Calculated properties

Within r²SCAN, an O atom (bonded to 2 In and 2 Zn; 3.72 Å from the defect) at an O vacancy (charge +2; the missing O was bonded to 1 In and 3 Zn; nearest metals Zn at 2.0 Å, Zn at 2.2 Å, In at 2.4 Å, Zn at 2.7 Å and Zn at 3.3 Å) in amorphous indium-zinc oxide (1:2 In:Zn) (remark: such values missed their lab check; a learned potential made the glass; includes a lasting rearrangement of the glass) is found to have an oxygen-17 quadrupolar coupling C_Q of -1.52 MHz and an asymmetry ηQ of the quadrupole coupling tensor of 0.25.

Within r²SCAN, an O atom (bonded to 2 In, 1 Ga and 1 Zn; 3.68 Å from the defect) at interstitial H (charge +1; as a hydroxyl; nearest metals Zn at 2.5 Å, In at 2.5 Å, Ga at 2.5 Å, Zn at 2.6 Å and In at 2.7 Å) in amorphous multicomponent oxide with In, Ga and Zn cations in a mole ratio of 1:3:2 (remark: such values missed their lab check; a learned potential made the glass) is found to have an oxygen-17 quadrupolar coupling C_Q of -2.97 MHz and an asymmetry ηQ of the quadrupole coupling tensor of 0.73.

Within LAK on r²SCAN geometries, an O atom (bonded to 3 Ga; 3.50 Å from the defect) at interstitial H (charge +1; as a hydroxyl; nearest metals Ga at 2.4 Å, Zn at 2.5 Å, Ga at 2.7 Å, Ga at 2.8 Å and Zn at 2.8 Å) in amorphous gallium-zinc oxide (2:1 Ga:Zn) (remark: such values missed their lab check; a learned potential made the glass) is found to have an oxygen-17 quadrupolar coupling C_Q of 5.07 MHz.

Within r²SCAN, an O atom (bonded to 2 In and 2 Zn; 3.17 Å from the defect) at an O vacancy (charge 0; the missing O was bonded to 2 In and 2 Zn; nearest metals Zn at 1.7 Å, In at 1.7 Å, In at 2.3 Å, Zn at 3.0 Å and Ga at 3.5 Å) in amorphous multicomponent oxide with In, Ga and Zn cations in a mole ratio of 1:1:2 (remark: such values missed their lab check; a learned potential made the glass; the structure isn't a minimum in HSE06) is found to have an oxygen-17 quadrupolar coupling C_Q of -2.25 MHz and an asymmetry ηQ of the quadrupole coupling tensor of 0.47.

Within HSE06 on r²SCAN geometries, an O atom (bonded to 1 Ga and 3 Zn at 1.83 to 2.15 Å) in amorphous In-Ga-Zn oxide (In:Ga:Zn = 5:1:6) (defect-free, quenched sample 3) (remark: such values missed their lab check; a learned potential made the glass) is found to have an oxygen-17 quadrupolar coupling C_Q of -2.70 MHz.

Within HSE06 on r²SCAN geometries, an O atom (bonded to 1 In and 2 Ga at 1.85 to 2.10 Å) in non-crystalline InGaZnO4 formed by cooling at 3 kelvin per picosecond (defect-free, quenched sample 2) (remark: such values missed their lab check; a learned potential made the glass) is found to have an oxygen-17 quadrupolar coupling C_Q of 6.25 MHz.

An O atom (bonded to 4 In at 2.09 to 2.30 Å) in amorphous multicomponent oxide with In, Ga and Zn cations in a mole ratio of 10:1:1 (defect-free, quenched sample 3) was studied in LAK on r²SCAN geometries (remark: such values missed their lab check; a learned potential made the glass), where its oxygen-17 quadrupolar coupling C_Q equals -2.61 MHz.

An O atom (bonded to 1 In, 1 Ga and 1 Zn; 2.78 Å from the defect) at an O vacancy (charge +2; the missing O was bonded to 2 In and 2 Ga; nearest metals Ga at 2.3 Å, In at 2.3 Å, Ga at 2.6 Å, In at 2.6 Å and In at 3.4 Å) in amorphous multicomponent oxide with In, Ga and Zn cations in a mole ratio of 4:2:3 was studied in r²SCAN (remark: such values missed their lab check; a learned potential made the glass), where its oxygen-17 quadrupolar coupling C_Q equals 2.64 MHz and its asymmetry ηQ of the quadrupole coupling tensor equals 0.51.

An O atom (bonded to 1 Ga and 3 Zn at 1.86 to 2.20 Å) in amorphous gallium-zinc oxide (1:2 Ga:Zn) (defect-free, quenched sample 2) was studied in r²SCAN with semicore states (remark: such values missed their lab check; a learned potential made the glass), where its oxygen-17 quadrupolar coupling C_Q equals -2.54 MHz.

Within HSE06 on r²SCAN geometries, an O atom (bonded to 3 In and 1 Ga; 3.91 Å from the defect) at interstitial H (charge -1; as a hydroxyl; nearest metals In at 2.4 Å, In at 2.6 Å, In at 2.7 Å, In at 2.8 Å and Ga at 3.1 Å) in amorphous indium-gallium oxide (2:1 In:Ga) (remark: such values missed their lab check; a learned potential made the glass; metals trap two of the electrons, and in HSE06 such forms are almost never as stable as charge +1; the sign means little, as η is near 1) is found to have an oxygen-17 quadrupolar coupling C_Q of -1.17 MHz.

An O atom (bonded to 1 In and 2 Ga; 3.08 Å from the defect) at an O vacancy (charge +2; the missing O was bonded to 1 In and 2 Ga; nearest metals Ga at 1.7 Å, Ga at 1.9 Å, In at 2.2 Å, In at 3.2 Å and Ga at 3.5 Å) in amorphous indium-gallium oxide (1:2 In:Ga) was studied in HSE06 on r²SCAN geometries (remark: such values missed their lab check; a learned potential made the glass), where its oxygen-17 quadrupolar coupling C_Q equals 5.16 MHz.

Within LAK on r²SCAN geometries, an O atom (bonded to 3 In and 1 Zn at 1.97 to 2.27 Å) in amorphous In-Ga-Zn oxide (In:Ga:Zn = 2:1:1) (defect-free, quenched sample 5) (remark: such values missed their lab check; a learned potential made the glass) is found to have an oxygen-17 quadrupolar coupling C_Q of -2.21 MHz.

Within r²SCAN, an O atom (bonded to 3 In and 1 Ga; 2.87 Å from the defect) at an O vacancy (charge 0; the missing O was bonded to 2 In and 2 Ga; nearest metals In at 2.0 Å, In at 2.0 Å, Ga at 2.1 Å, Ga at 2.5 Å and Ga at 3.1 Å) in amorphous indium-gallium oxide (1:5 In:Ga) (remark: such values missed their lab check; a learned potential made the glass) is found to have an oxygen-17 quadrupolar coupling C_Q of 2.51 MHz and an asymmetry ηQ of the quadrupole coupling tensor of 0.46.

An O atom (bonded to 2 In and 2 Zn; 3.13 Å from the defect) at an O vacancy (charge 0; the missing O was bonded to 2 In and 2 Zn; nearest metals Zn at 1.6 Å, In at 2.0 Å, Zn at 2.1 Å, In at 2.3 Å and Zn at 3.4 Å) in amorphous indium-zinc oxide (1:1 In:Zn) was studied in HSE06 on r²SCAN geometries (remark: such values missed their lab check; a learned potential made the glass; it may ionize in a larger cell; the sign means little, as η is near 1), where its oxygen-17 quadrupolar coupling C_Q equals 1.76 MHz.

An O atom (bonded to 3 Ga; 3.58 Å from the defect) at an O vacancy holding two H (charge 0; as two H on metals; the missing O was bonded to 3 Ga; nearest metals Ga at 1.8 Å, Ga at 2.0 Å, Ga at 2.4 Å, Ga at 2.8 Å and Zn at 3.2 Å) in amorphous multicomponent oxide with In, Ga and Zn cations in a mole ratio of 1:4:1 was studied in HSE06 on r²SCAN geometries (remark: such values missed their lab check; a learned potential made the glass), where its oxygen-17 quadrupolar coupling C_Q equals 5.66 MHz.

An O atom (bonded to 2 In and 1 Ga; 3.50 Å from the defect) at interstitial H (charge -1; as H on metal; nearest metals In at 1.9 Å, In at 2.0 Å, Ga at 2.6 Å, In at 2.9 Å and Ga at 3.4 Å) in amorphous indium-gallium oxide (1:1 In:Ga) was studied in HSE06 on r²SCAN geometries (remark: such values missed their lab check; a learned potential made the glass; usually not the lowest form at this charge; includes a lasting rearrangement of the glass), where its oxygen-17 quadrupolar coupling C_Q equals 4.16 MHz.